TiAgAl2 [I-4m2, #119], (100) slab, slab thickness = 7.8 Å / HSE06 / theoretical energy gap 0.0 eV
HfTa2NbC4 [Pmm2, #25], neutral Hf vacancy, 32-site supercell, all Δμ = 0 relative to the elemental phases / SOGGA (remark: doubtful: it includes the strain energy of another functional's geometry) / formation energy E_f 6.5 eV